Ga2O3 in the amorphous state, O atom (bonded to 3 Ga; 3.82 Å from the defect) at an O vacancy with one H 2.4 Å away (charge -1; as H on metal; the missing O was bonded to 4 Ga; the metals nearest to the vacant site are Ga at 1.2 Å, Ga at 1.5 Å, Ga at 3.2 Å, Ga at 3.4 Å and Ga at 3.4 Å) by LAK on r2SCAN geometries (remark: such values missed their lab check; a learned potential made the glass; metals trap two of the electrons) -> quadrupole coupling C_Q of ¹⁷O 5.31 MHz
amorphous In-Zn oxide (In:Zn = 2:1), O atom (bonded to 3 In and 1 Zn; 3.34 Å from the defect) at interstitial H (charge -1; as a hydroxyl; nearest metals In at 2.6 Å, In at 2.8 Å, In at 2.8 Å, In at 2.8 Å and In at 3.2 Å) by r2SCAN (remark: such values missed their lab check; a learned potential made the glass; it may ionize in a larger cell; metals trap two of the electrons, and in HSE06 such forms are almost never as stable as charge +1; includes a lasting rearrangement of the glass) -> quadrupole coupling C_Q of ¹⁷O -2.02 MHz, field-gradient asymmetry η 0.66
amorphous In-Ga-Zn oxide (In:Ga:Zn = 2:1:3), O atom (bonded to 1 In, 1 Ga and 2 Zn; 3.21 Å from the defect) at an O vacancy (charge 0; the missing O was bonded to 2 In, 1 Ga and 1 Zn; nearest metals In at 2.3 Å, In at 2.4 Å, Zn at 2.5 Å, Ga at 3.0 Å and Zn at 3.2 Å) by LAK on r2SCAN geometries (remark: such values missed their lab check; a learned potential made the glass) -> quadrupole coupling C_Q of ¹⁷O -3.21 MHz
amorphous In-Ga oxide (In:Ga = 2:1), O atom (bonded to 2 In and 1 Ga; 2.60 Å from the defect) at interstitial H (charge -1; as H on metal; nearest metals In at 1.9 Å, In at 2.3 Å, Ga at 3.0 Å, Ga at 3.1 Å and In at 3.2 Å) by HSE06 on r2SCAN geometries (remark: such values missed their lab check; a learned potential made the glass; usually not the lowest form at this charge) -> quadrupole coupling C_Q of ¹⁷O 4.33 MHz